Simulation summary

Rh$_{2}$NiGa$_{3}$(110) (space group P4/mmm, No. 123), 8.5 Å thick film | HSE12+SOC | calculated band gap: 0.00 eV
Pd$_{5}$Ag$_{2}$(001) (space group C2/c, No. 15), 10.7 Å thick film | hybrid DFT (HSE06) (remark: doubtful: it includes the strain energy of another functional's geometry) | surface energy: 1.41 J/m²
NbPd$_{8}$(100) (space group I4/mmm, No. 139), 8.2 Å thick film | r2SCAN+D3(BJ)-ATM (remark: doubtful: it includes the strain energy of another functional's geometry) | surface energy: 2.22 J/m²
Ga$_{4}$SiGeTe$_{2}$ (space group I-4, No. 82) | hybrid DFT (HSE06) | energy of formation: -0.23 eV per atom
RhTeBr (space group P3m1, No. 156), atomically thin sheet, 3-layer stack | DFT (LDA) (remark: doubtful) | work function: 4.13 eV
Mg2Pd4In3 (space group P-3m1), (11-20) surface, 4.5 Å film | DFT-PBEsol | calculated band gap: 0.00 eV
ZrTi$_{2}$PdNi$_{3}$P$_{4}$ (space group Pm, No. 6) | DFT (r2SCAN) | volume: 14.2 Å³ per atom
MgZn2Se3 (space group I-4m2), (100) surface, 4.0 Å film | vdW-DF3-opt1 | electron affinity: 3.70 eV
TiTaMo$_{3}$ (space group Fmm2, No. 42) | r2SCAN+SOC (remark: doubtful: it includes the strain energy of another functional's geometry) | energy of formation: -0.07 eV per atom
Mg$_{2}$TaPd$_{9}$ (space group P4/mmm, No. 123) | hybrid DFT (HSE06) | calculated band gap: 0.00 eV
NaCa$_{2}$AgBr$_{6}$ (space group R3, No. 146), Lu$_\text{Ca}$ (site 1 of 2), 1-in-6 replacement | DFT (r2SCAN) | net spin moment of the cell: 1 μB | largest spin moment on one atom: 0.286 μB
TiV$_{2}$C$_{2}$(11-20) (space group R-3m, No. 166), 5.9 Å thick film | r2SCAN+D3(BJ) | work function: 3.56 eV
Zr$_{4}$AsSeS$_{4}$ (space group Cm, No. 8) | hybrid DFT (HSE06) | density of states within about 0.4 eV of the Fermi level: 0.342 states/eV per atom
Au$_{3}$Cu$_{4}$InSn$_{8}$ (space group P3m1, No. 156), Va$_\text{Sn}^{×}$ (site 4 of 8), cell size N$_{atoms}$ = 48 | hybrid DFT (HSE06) | density of states within about 0.4 eV of the Fermi level: 0.351 states/eV per atom
V$_{6}$Au(10-10) (space group R-3, No. 148), 12.9 Å thick film | r2SCAN+D3(BJ)-ATM+SOC (remark: doubtful: it includes the strain energy of another functional's geometry) | surface energy: 2.80 J/m²
Ti$_{7}$Sn$_{4}$ (space group C2/m, No. 12), Bi$_\text{Sn}$ (10-fold site), 1-in-12 replacement | DFT (r2SCAN) | lattice constant a: 9.878 Å | lattice constant b: 5.705 Å | lattice constant c: 8.122 Å | mean distance from the doped site to its 10 nearest neighbours: 2.888 Å | change in volume per atom: 0.446 %
ZrNiSi (space group Pnma, No. 62), P$_\text{i}^{×}$, 24-atom supercell, referenced to the pure elements | DFT (LDA) (remark: doubtful: it includes the strain energy of another functional's geometry) | defect formation energy: 0.39 eV
KCuTe (space group P-6m2, No. 187), Va$_\text{K}^{×}$, 24-atom supercell, referenced to the pure elements | DFT (LDA) (remark: doubtful: it includes the strain energy of another functional's geometry) | defect formation energy: 2.11 eV
HfPd$_{2}$Au(110) (space group P4/mmm, No. 123), 12.1 Å thick film | TM (remark: doubtful: it includes the strain energy of another functional's geometry) | surface energy: 1.70 J/m²
NaScAsPO$_{7}$ (space group P1, No. 1) | MACE-MPA-0 (machine-learned potential) | volume: 12.9 Å³ per atom
Ba$_{5}$Ag$_{3}$ (space group Fmmm, No. 69), In$_\text{Ag}$ (10-fold site), 1-in-12 replacement | hybrid DFT (HSE06) | density of states within about 0.4 eV of the Fermi level: 0.823 states/eV per atom
Ge$_{2}$Si$_{5}$C$_{5}$Sn$_{2}$ (space group R3m, No. 160), Cu$_\text{i}^{×}$, cell size N$_{atoms}$ = 42 | r2SCAN+SOC | density of states within about 0.4 eV of the Fermi level: 0.105 states/eV per atom
Ti3CN2 (space group P4/nmm), (100) surface, 7.5 Å film | DFT-PBEsol | density of states within about 0.2 eV of the Fermi level: 0.415 states/eV per atom
UIrSn (space group P-62m), neutral U-on-Ir antisite (next to 6 Sn and 3 U), 27-atom cell | DFT-PBEsol (remark: doubtful: the result may have an error that comes from the set-up or the analysis) | largest spin moment on one atom: 1.784 μB
V$_{3}$Ru$_{5}$ (space group Pbam, No. 55) | MACE-MPA-0 (machine-learned potential) | energy of formation: -0.20 eV per atom
Mg2Si (space group Pnma), (010) surface, 10.4 Å film | DFT-PBEsol | surface energy: 1.00 J/m²
Cs$_{2}$RbNbOF$_{5}$(100) (space group I4mm, No. 107), 6.6 Å thick film | DFT (r2SCAN) | mean distance to the nearest neighbour: 2.243 Å | distance between the film's outermost nuclei: 5.365 Å | shortest distance between two atoms: 1.780 Å
CrCo3 (space group I4/mmm) | PBEsol+DMFT | largest lasting moment of a d shell in the paramagnet: 0.469 μB | largest instantaneous moment of a d shell: 2.070 μB | mass enhancement of the quasiparticles: 1.638
NbMo$_{5}$ (space group C2/m, No. 12), W$_\text{Nb}$, 1-in-6 replacement | hybrid DFT (HSE06) (remark: doubtful) | substitution energy: 0.22 eV
Y$_{2}$CuAs$_{2}$(11-20) (space group P6$_{3}$/mmc, No. 194), 6.1 Å thick film | SOGGA | density of states within about 0.2 eV of the Fermi level: 0.428 states/eV per atom
ScIrO$_{4}$(001) (space group P2$_{1}$/c, No. 14), 10.6 Å thick film | HISS+SOC (remark: doubtful) | electron affinity: 6.05 eV
TiTaAlN(11-20) (space group P-6m2, No. 187), 4.5 Å thick film | r2SCAN+SOC | density of states within about 0.2 eV of the Fermi level: 0.540 states/eV per atom